Simulation summary

unsupported 6-cation-layer (001) slab cleaved from ferroelectric o-Hf0.5Zr0.5O2 (Pca21), polar axis c, Hf and Zr in alternate planes, with 1 × (O added as a peroxide) on each face per 26 Å² cell, faces named by its polarization as cut by PBEsol on r²SCAN+rVV10 geometries (remark: not checked against measurements; the film left that phase as it relaxed, and what it became depends on the search) -> surface excess energy per unit area relative to the parent crystal and gaseous O2 at 0 K, averaged over both sides 1.411 J/m², energy with respect to the bulk monoclinic (P21/c) phase and isolated O2 at 0 K 443.9 meV per cation, vacuum level of the positively polarized surface relative to the negatively polarized surface 0.00 eV
Rh(111) (clean surface), Sn atom (bonded to 4 N, and to 2 Rh of the surface) of intact adsorbed Sn(NMe2)4, adsorbed at a surface density of 1.01 × 10¹⁴ per cm² by PBEsol ΔSCF on r²SCAN+rVV10 geometries (remark: its lab check passed, but had no case like this; partly dissociated, with a bond stretched by over 18%; its calibration, in a metal, may not carry over; at best metastable, as a reacted form is lower) -> binding energy of the Sn 3d5/2 photoemission line (zero at the Fermi level, calibrated using one measured line) 484.99 eV
layered hexagonal (held flat) AlN with Ca on 4.17% of the cation sites and Zr on 4.17% of the cation sites, stress-free, one quasi-random Al44Ca2Zr2N48 cell by HSE06 on r²SCAN+rVV10 geometries (remark: not checked against measurements) -> relative energy with respect to the wurtzite phase 195.8 meV per formula unit
Ta_Ni defect 2.1 Å beneath the Al/Ni-terminated (110) surface of NiAl by rev-vdW-DF2 -> Ta height above the topmost atoms of the clean surface -1.79 Å, off-center displacement of Ta 0.35 Å, shortest Ta–Ni distance 2.53 Å, shortest Ta–Al distance 2.65 Å, atoms-in-molecules (AIM) charge of tantalum -0.29 e, largest atomic displacement in the host lattice 0.44 Å